Calculated properties

BaMgAg2 in Pmmn was studied in r2SCAN, where its absorption of a small sphere in water (400 to 700 nm) equals 42 μm²/μm³ and its absorption of a small sphere in water (700 to 1350 nm) equals 4.6 μm²/μm³.
Within r2SCAN, monoclinic Sr$_{3}$Ca$_{2}$Pt$_{2}$ in C2/c, monoclinic is found to have a states at the Fermi level per eV per atom of its element (Sr 4d) of 0.52, a states at the Fermi level per eV per atom of its element (Ca 3d) of 0.35 and a states at the Fermi level per eV per atom of its element (Pt 5d) of 0.084.
Os2O3F7 in P21/c was studied in r2SCAN+rVV10, where its mean Bader basin volume (Os) equals 10.0 Å³, its mean Bader basin volume (O) equals 14.1 Å³ and its mean Bader basin volume (F) equals 13.3 Å³.
rhombohedral RaOsF$_{6}$ in R$\bar{3}$m, rhombohedral was studied in r2SCAN, where its hole mass (in the ab plane) equals 18 m_e and its hole mass (along c) equals 41 m_e.
MgAlCrO$_{4}$ spinel in Imma, orthorhombic was studied in r2SCAN+U, where its hole mass (along b) equals 1.8 m_e and its hole mass (along a) equals 3.2 m_e.
Within r2SCAN+rVV10, monoclinic FrNbCl$_{6}$ in C2/c, monoclinic is found to have a mean Bader basin volume (Fr) of 39.5 Å³, a mean Bader basin volume (Nb) of 10.7 Å³ and a mean Bader basin volume (Cl) of 30.1 Å³.
monoclinic Ba$_{4}$SiTeI$_{2}$ in P2/m, monoclinic was studied in r2SCAN+rVV10, where its wavelength (dip in reflectance) equals 480 nm and its reflectance (dip in reflectance) equals 19 %.
hexagonal ZrMn$_{6}$GaGe$_{5}$ in P$\bar{6}$m2, hexagonal was studied in r2SCAN, where its elastic constant (C11) equals 286 GPa, its elastic constant (C12) equals 73.3 GPa, its elastic constant (C13) equals 61.2 GPa, its elastic constant (C33) equals 280 GPa and its elastic constant (C44) equals 89.5 GPa.
trigonal KLiRhCl$_{6}$ in P312, trigonal was studied in HSE06, where its calculated band gap equals 1.3 eV.
Within r2SCAN, Sc3WB7 in Cmcm is found to have a mean Bader charge (Sc) of 1.60 e, a mean Bader charge (W) of 0.85 e and a mean Bader charge (B) of -0.81 e.
YMgPd5As2 in P4/mmm was studied in r2SCAN, where its width of hyperbolic range equals 0.00 eV and its mean interband ε2 from 800 to 2500 nm equals 38.
monoclinic KCoMnCl$_{5}$ in C2/c, monoclinic was studied in r2SCAN+U+rVV10, where its distance to the next valence band of its spin equals 0.01 eV.
Within HSE06, tetragonal CeCdAsO in P4/nmm, tetragonal is found to have a calculated band gap of 1.8 eV.
tetragonal Ni$_{2}$ZnAl$_{2}$ in P4/mbm, tetragonal was studied in r2SCAN, where its energy of formation equals -0.4 eV/atom.
orthorhombic Co$_{3}$Al in Cmcm, orthorhombic was studied in r2SCAN, where its nearest neighbours (Co–Al) equals 2.44 Å and its nearest neighbours (Co–Co) equals 2.44 Å.
Ba2Pt5Ge4 in Cmce was studied in r2SCAN, where its field gradient Vzz (Ba) equals 12.3 ×10²¹ V/m², its field gradient's asymmetry (Ba) equals 0.83, its quadrupole coupling size (Ba) equals 70.5 MHz, its highest NQR line (Ba) equals 39.1 MHz, its field gradient Vzz (Ge) equals 8.12 ×10²¹ V/m² and its field gradient's asymmetry (Ge) equals 0.34.